DFT results

trigonal CaFCl (space group P3m1), two-dimensional crystal, 1 layer thick; PBE+D3(BJ); reciprocal of the direction-averaged inverse hole effective mass: 1.524 m_0
triclinic Mg4Sn2SiGeN8 (space group P1); DFT-PBEsol (remark: doubtful); reciprocal of the direction-averaged inverse hole effective mass: 0.583 m_0
cubic CaZn3F8 (space group Pm-3m); DFT-PBEsol; reciprocal of the direction-averaged inverse hole effective mass: 2.148 m_0; highest Γ-point phonon frequency of the simulation cell: 459.5 cm-1
monoclinic Bi2InSbS2Te4 (space group Pm), two-dimensional crystal, 2-layer slab; DFT (LDA) (remark: doubtful); reciprocal of the direction-averaged inverse hole effective mass: 0.373 m_0
In3Al3SbP2As3 (space group P31m); DFT-PBE; reciprocal of the direction-averaged inverse hole effective mass: 0.183 m_0
triclinic Mg3ZnSi4N8 (space group P1); BLYP; reciprocal of the direction-averaged inverse hole effective mass: 1.287 m_0; ΔE_mix vs. Pna21 ZnSiN2 and Pna21 MgSiN2: -2.187 meV atom⁻¹
chalcopyrite silver gallium diselenide; DFT-PBEsol (remark: doubtful: the gap is so narrow that the bands may be inverted); reciprocal of the direction-averaged inverse hole effective mass: 0.085 m_0
orthorhombic WMoSe4 (space group Pmma), two-dimensional crystal, 2-layer slab; DFT (LDA); reciprocal of the direction-averaged inverse hole effective mass: 1.136 m_0
cubic SrPbNiWO6 (space group F-43m); DFT (r2SCAN) (remark: doubtful); reciprocal of the direction-averaged inverse hole effective mass: 0.706 m_0
BN (space group P-6m2), sheet, 1 layer; DFT (r2SCAN); reciprocal of the direction-averaged inverse hole effective mass: 0.653 m_0
Na2TaNbO6 (space group P4/m); DFT-PBEsol (remark: doubtful); reciprocal of the direction-averaged inverse hole effective mass: 1.646 m_0
orthorhombic La2AgCuSe4 (space group Pma2); PBEsol+D3(BJ); reciprocal of the direction-averaged inverse hole effective mass: 0.752 m_0
monoclinic Al6PSb4As (space group Pm); DFT-PBEsol; reciprocal of the direction-averaged inverse hole effective mass: 0.201 m_0; ΔE_mix vs. Pm Al6PAs5 and Pm Al6PSb5: 15.33 meV atom⁻¹
Hg2Mg5ZnS4Te4 (space group P1); DFT-PBEsol; reciprocal of the direction-averaged inverse hole effective mass: 0.273 m_0; ΔE_mix vs. Cm HgZn3S2Te2 and Cm HgMg3S2Te2: 15.50 meV atom⁻¹
MgZnSiS4 (space group Imma); DFT (r2SCAN); reciprocal of the direction-averaged inverse hole effective mass: 1.091 m_0; highest Γ-point phonon frequency of the simulation cell: 432.3 cm-1
trigonal Sb2Ge2Se5 (space group P-3m1); DFT (r2SCAN); reciprocal of the direction-averaged inverse hole effective mass: 0.128 m_0